Calculated properties

According to r2SCAN+rVV10, Cs2SiTe3 (space group C2/m) has a V/N of 45.5 Å³ per atom.